Simulation summary

Crystal & Space group & System & Functional & Remark & Substitutional energy [eV] \\
\hline
AgYSrSe$_3$ & Cmcm & phosphorus substitutional on selenium (5-fold site), 1 in 18 & HSE & - & 2.88 \\
Nb$_3$Ta$_5$C$_2$N$_2$ & P3m1 & hafnium substitutional on niobium (site 1 of 3), 1 in 12 & r²SCAN & - & -0.34 \\
Al$_2$V$_3$C & P4$_1$32 & nitrogen substitutional on carbon, 1 in 4 & OFR2 & - & -1.57 \\
B2 CuPd & Pm$\bar{3}$m & hafnium substitutional on copper, 1 in 16 & GGA-PBEsol & - & -3.22 \\
WAl5 & P6322 & Re substituting for Al (site 3 of 3), 1 in 30 & r2SCAN+SOC & doubtful: it includes the strain energy of another functional's geometry & 0.66 \\
Ti$_5$WC$_4$Si$_2$ & P3m1 & germanium substitutional on silicon (next to 6 Ti), 1 in 8 & SevenNet-0 (machine-learned potential) & - & -0.28 \\
lithium hexahydridoplatinate(IV) (Li$_2$PtH$_6$) & Fm$\bar{3}$m & indium substitutional on platinum, 1 in 8 & GGA-PBEsol & - & 5.85 \\
Sn$_3$HfS$_5$Se$_3$ & Cm & tellurium substitutional on selenium (site 2 of 3), 1 in 6 & GGA-PBEsol & - & 0.46 \\